First-principles data

At the transition-state theory on optB88-vdW//r2SCAN+rVV10 level, the reaction SiH2I2 → SiH2I* + I* at a full inhibitor layer of (dimethylamino)trimethylsilane (bound by SiMe3(NMe2) → SiC5H14N* + ½ H2; 2.0 per nm²) on bare tungsten(110) (at a gas pressure of 10 Pa, in a 1.48 nm² simulation cell) (remark: not checked against measurements; from a constrained structure, not a true saddle; other bonds change too; the inhibitors move aside, over an unknown barrier; the top may be a constrained point on the way into the layer; with estimated vibrations) shows a log₁₀ of the net reaction rate per surface site (s⁻¹) at 250 °C, side reactions ignored of -4.1, a log₁₀ of the net reaction rate per surface site (s⁻¹) at 400 °C, side reactions ignored of -3.4 and a log₁₀ of the net reaction rate per surface site (s⁻¹) at 550 °C, side reactions ignored of -2.9.
According to transition-state theory on r2SCAN+rVV10, the reaction O-H* + HfCl4 → O-HfCl3* + HCl at a full inhibitor layer of aniline (bound by aniline → C6H6N* + H*; 1.4 per nm²), less one molecule per cell, on dehydrated a-SiO₂ (1.4 free OH nm⁻², strained and exposed Si) (at a gas pressure of 10 Pa, in a 1.45 nm² simulation cell) (remark: not checked against measurements; one patch of a glass that a learned potential made; the slab has a lower form; with estimated vibrations) has a log₁₀ of the net reaction rate per surface site (s⁻¹) at 150 °C, side reactions ignored of -2.0, a log₁₀ of the net reaction rate per surface site (s⁻¹) at 250 °C, side reactions ignored of 0.5 and a log₁₀ of the net reaction rate per surface site (s⁻¹) at 350 °C, side reactions ignored of 0.6.
At the transition-state theory on HSE06-D3(BJ)//r2SCAN+rVV10 level, the reaction C2H5S2* + H* → ethanedithiol at a full inhibitor layer of 1,2-ethanedithiol (bound by ethanedithiol + NH2* → C2H5S2* + NH3; 3.4 per nm²) on non-crystalline Si₃N₄ with 4.3 surface NH₂ and 4.3 surface NH per square nanometer (1.16 nm² supercell) (remark: r2SCAN+rVV10 missed its lab check on layers' densities and losses; a lower path may exist; its edge-sharing tetrahedra may be unusually reactive; one patch of a glass that a learned potential made; the adsorbed product is no minimum; the products lie above the transition state; the reference surface relaxed to a lower form; the slab has a lower form; with estimated vibrations) shows a log₁₀ of the net reaction rate per surface site (s⁻¹) at 150 °C, side reactions ignored of -26.0, a log₁₀ of the net reaction rate per surface site (s⁻¹) at 250 °C, side reactions ignored of -17.7, a log₁₀ of the net reaction rate per surface site (s⁻¹) at 350 °C, side reactions ignored of -12.1 and a log₁₀ of the net reaction rate per surface site (s⁻¹) at 450 °C, side reactions ignored of -8.1.
At the transition-state theory on r2SCAN+rVV10 level, the reaction O-H* + Hf(NEtMe)4 → O-Hf(NEtMe)3* + HNEtMe (Hf(NEtMe)4 = tetrakis(ethylmethylamido)hafnium) at a full inhibitor layer of butanethiol (bound by BuSH + OH* → C4H9S* + H2O; 3.3 per nm²), less one molecule per cell, on amorphous HfO2 with 6.7 OH per nm² (1.19 nm² cell, gas at 10 Pa) (remark: not checked against measurements; one patch of a glass that a learned potential made; with estimated vibrations) shows a log₁₀ of the net reaction rate per surface site (s⁻¹) at 150 °C, side reactions ignored of 4.1, a log₁₀ of the net reaction rate per surface site (s⁻¹) at 250 °C, side reactions ignored of 3.6 and a log₁₀ of the net reaction rate per surface site (s⁻¹) at 350 °C, side reactions ignored of 2.2.
At the transition-state theory on r2SCAN+rVV10 level, the reaction RuCp2 → C10H9Ru* + H* (by C-H scission; RuCp2 = bis(cyclopentadienyl)ruthenium) on bare ruthenium(0001) (at a gas pressure of 10 Pa, in a 1.01 nm² simulation cell) (remark: this method missed its lab check on sticking probabilities; a higher saddle may lie on the way; assumes that the H is carried off; crowded by its periodic images; the adsorbed molecule has a nearly broken bond) shows a log₁₀ of the net reaction rate per surface site (s⁻¹) at 150 °C, side reactions ignored of 4.2, a log₁₀ of the net reaction rate per surface site (s⁻¹) at 250 °C, side reactions ignored of 4.2, a log₁₀ of the net reaction rate per surface site (s⁻¹) at 350 °C, side reactions ignored of 4.1 and a log₁₀ of the net reaction rate per surface site (s⁻¹) at 450 °C, side reactions ignored of 4.1.
According to transition-state theory on rev-vdW-DF2//r2SCAN+rVV10, the reaction [C5H7O2]* + WCl5 → Cl* + [C5H7O2]WCl4 at a full inhibitor layer of acetylacetone (enol) (bound by Hacac + OH* → C5H7O2* + H2O; 3.6 per nm²) on amorphous Al2O3 with 7.2 OH per nm² (1.11 nm² cell, gas at 10 Pa) (remark: not checked against measurements; from a constrained structure, not a true saddle; one patch of a glass that a learned potential made; the slab has a lower form; the true top may be higher; with estimated vibrations) has a log₁₀ of the net reaction rate per surface site (s⁻¹) at 250 °C, side reactions ignored of -25.8, a log₁₀ of the net reaction rate per surface site (s⁻¹) at 400 °C, side reactions ignored of -20.2 and a log₁₀ of the net reaction rate per surface site (s⁻¹) at 550 °C, side reactions ignored of -16.6.
At the transition-state theory on optB88-vdW//r2SCAN+rVV10 level, the reaction RuCp2 → Ru(C5H5)* + C5H5* (RuCp2 = bis(cyclopentadienyl)ruthenium) on bare Cu(111) (0.88 nm² cell, gas at 10 Pa) (remark: r2SCAN+rVV10 missed its lab check on sticking probabilities; the saddle may be that of another motion; with estimated vibrations) shows a log₁₀ of the net reaction rate per surface site (s⁻¹) at 150 °C, side reactions ignored of -22.5, a log₁₀ of the net reaction rate per surface site (s⁻¹) at 250 °C, side reactions ignored of -18.1, a log₁₀ of the net reaction rate per surface site (s⁻¹) at 350 °C, side reactions ignored of -15.1 and a log₁₀ of the net reaction rate per surface site (s⁻¹) at 450 °C, side reactions ignored of -12.9.
According to transition-state theory on optB88-vdW//r2SCAN+rVV10, the reaction RuO4 → RuO4* (between the inhibitors) at a full inhibitor layer of benzotriazole (bound by benzotriazole → C6H4N3* + ½ H2; 5.0 per nm²), less one molecule per cell, on clean TiN(100) (at a gas pressure of 10 Pa, in a 1.78 nm² simulation cell) (remark: not checked against measurements; from a constrained structure, not a true saddle; the adsorbed precursor is ionized, so this holds only at about one per cell; the top may be a constrained point on the way into the layer; with estimated vibrations) has a log₁₀ of the net reaction rate per surface site (s⁻¹) at 150 °C, side reactions ignored of -3.8, a log₁₀ of the net reaction rate per surface site (s⁻¹) at 250 °C, side reactions ignored of -3.0 and a log₁₀ of the net reaction rate per surface site (s⁻¹) at 350 °C, side reactions ignored of -2.4.